With HSE06+D3(BJ), we obtain for a neutral S-on-Pt antisite (site 1 of 5) in Pt5S5Se4Te [P3m1] (45-atom cell) a D(E) averaged from about 0.4 eV below to about 0.4 eV above E_F of 0.150 states/eV per atom.
Calculations on a neutral magnesium vacancy (11-fold site) in BaMg6Ga4 [No. 187] (supercell size: 33 atoms, reference: pure elements) with DFT-HSE06 (remark: doubtful: it includes the strain energy of another functional's geometry) yield an E_form of 1.27 eV.